DFT results

Crystal  Symmetry  Case  Method  Remark  Result  experiment
Au4In3Sb3  P3m1  +1% biaxial strain in the (0001) plane  OFR2  -  calculated bandgap energy 0.0 eV  -
ordered Mg<sub>0.5</sub>Zn<sub>0.5</sub>PbS<sub>2</sub>  #82  at 2 GPa  hybrid DFT (HSE06)  -  calculated smallest direct gap 2.310 eV  -
Ta<sub>2</sub>HfSiC<sub>4</sub>  #156  -  r²SCAN-L  -  electronic density of states near the Fermi level (within about 0.2 eV) 0.199 states/eV per atom  -
2H-TaS<sub>2</sub>  -  -1.2% uniaxial strain along [1-100]  OFR2  -  electronic density of states near the Fermi level (within about 0.2 eV) 0.778 states/eV per atom  -
CoMo<sub>2</sub>  #140  -1.5% uniaxial strain along [110]  BLYP  -  electronic density of states near the Fermi level (within about 0.2 eV) 1.120 states/eV per atom  -
ordered Cs<sub>0.5</sub>Rb<sub>1.5</sub>CuSn  #6  +1% biaxial strain in the (010) plane  HSE03  -  electronic density of states near the Fermi level (within about 0.2 eV) 0.595 states/eV per atom  -
Pd<sub>6</sub>FeHf  #123  -0.8% biaxial strain in the (001) plane  DFT-LDA  -  magnetic moment 0.5 μB per atom  -
ordered TiS<sub>1.5</sub>Se<sub>0.25</sub>Te<sub>0.25</sub>  #156  -  r²SCAN+rVV10  -  density 3.974 g/cm3; mean nearest-neighbor separation 2.459 Å; lattice constant a 3.465 Å; c 23.73 Å; mean radius of the first coordination shell around the titanium site 2.441 Å  -
Mn<sub>3</sub>Ta<sub>5</sub>  #123  -  MACE-MPA-0 (machine-learned potential)  -  isotropic shear modulus μ (Hill approximation) 98.49 GPa; polycrystalline Young's modulus (Hill) 262.3 GPa; elastic tensor component C<sub>11</sub> 420.7 GPa; elastic tensor component C<sub>12</sub> 210.7 GPa; elastic tensor component C<sub>13</sub> 174.2 GPa; elastic tensor component C<sub>33</sub> 384.5 GPa  -
Mo<sub>2</sub>VSi<sub>3</sub>C<sub>6</sub>  #156  -  DFT (PBEsol)  -  volume per atom 11 Å^3/atom  -
baddeleyite-type TiO<sub>2</sub>  #14  -  PBE0  -  calculated smallest direct gap 4.779 eV  TiO2 (anatase, I41/amd): smallest direct gap 3.5 eV
TiMn<sub>2</sub>ZnO<sub>6</sub>  #146  +0.75% biaxial strain in the (0001) plane  PET-OMat-S (machine-learned potential)  -  strain-induced change in total energy 1.189 meV/atom; mean in-plane stress σ<sub>∥</sub> (positive = tensile) 2.357 GPa  -
ScAlGe<sub>2</sub>O<sub>7</sub>  #5  -  MACE-MPA-0+D3(BJ) (machine-learned potential)  -  formation energy -2.6 eV per atom  -
Sn<sub>2</sub>NbTiAs<sub>2</sub>  #99  +1.5% biaxial strain in the (001) plane  AM05  -  calculated bandgap energy 0.0 eV  -
In<sub>2</sub>Sn<sub>2</sub>Te<sub>5</sub>  #164  P-3m1 order with 29% unlike pairs  DFT-LDA  -  calculated bandgap energy 0.0 eV  -
Zn<sub>3</sub>Cd<sub>3</sub>Se<sub>5</sub>Te  #156  +1.6% biaxial strain in the (0001) plane  PET-MAD-S 1.6 (machine-learned potential)  -  strain-induced change in total energy 3.853 meV/atom; mean in-plane stress σ<sub>∥</sub> (positive = tensile) 1.421 GPa  -
IrPdCoFe<sub>3</sub>  #156  -  PET-OMat-S (machine-learned potential)  -  volume per atom 13 Å^3/atom  -
AlGa<sub>4</sub>InP<sub>6</sub>  #25  +3% uniaxial strain along [001]  hybrid DFT (HSE06)  -  volume per atom 21 Å^3/atom  -
MoSe<sub>2</sub>  #187  -  DFT (PBEsol)  -  m<sub>h</sub>* (harmonic average over directions) 1.327 m₀; median energy of optical transitions 3.822 eV  MoSe2 (phase not stated): hole mass 0.75 m_e (monolayer, spin-resolved, heavier of two spin-split valence bands)
MoO<sub>2</sub>  #205  -  r²SCAN+SOC  -  electronic density of states near the Fermi level (within about 0.4 eV) 0.233 states/eV per atom; highest spin magnetic moment among all atomic sites 1.889 Bohr magnetons; maximum absolute site-resolved orbital moment m<sub>orb</sub> 0.062 Bohr magnetons  -
Au9CuNi2  Cmmm  on the lattice of Au9CuAg2  DFT (r2SCAN)  -  mean nearest-neighbor separation 2.744 Å; avg. NN distance at the Ni site (12 neighbors) 2.768 Å  -
LiLa2TaO6  P21/c  +3.6% shear strain between [100] and [010]  DFT (r2SCAN)  -  calculated smallest direct gap 4.540 eV  -
ordered MgS<sub>0.25</sub>Se<sub>0.75</sub>  #25  -  DFT (r2SCAN)  doubtful  m<sub>h</sub>* (harmonic average over directions) 0.935 m₀  -
Zn<sub>4</sub>SnSeTe<sub>4</sub>  #139  -  PET-MAD-S 1.6 (machine-learned potential)  -  lowest ω<sub>opt</sub>(Γ) (< 0 if imaginary) -60.26 cm-1  -